* bismuth atom replacing oxygen in a free-standing BiOCl monolayer: dielectric-dependent range-separated hybrid r²SCAN (remark: the same atoms are lower as another defect; such values missed their lab check) transition level above valence band (+1/-1) 2.87 eV, transition level below conduction band (+1/-1) 2.06 eV, transition level relative to the vacuum level (+1/-1) -5.93 eV
* wurtzite AlN, antisite N on the Al sublattice (N_Al), net spin moment: 1 μB for charge +3, 0 μB for charge +2, metastable defect configuration for charge +2: HISS (remark: this method missed its lab check) transition level above valence band (+3/+2) 1.07 eV, transition level below conduction band (+3/+2) 5.54 eV
* periclase (MgO), P substitutional on O (P_O): DD-RSH-CAM (remark: the host's gap may be too wide; this method missed its lab check) transition level above valence band (+3/0) 3.59 eV, transition level below conduction band (+3/0) 4.94 eV, transition level above valence band (0/-1) 4.41 eV, transition level below conduction band (0/-1) 4.12 eV
* h-BN (P63/mmc, No. 194), Sn substitutional on B (Sn_B): HSE06 (remark: the host's gap may be too narrow; this method missed its lab check) transition level above valence band (+1/0) 2.45 eV, transition level below conduction band (+1/0) 3.06 eV, transition level above valence band (0/-1) 2.81 eV, transition level below conduction band (0/-1) 2.70 eV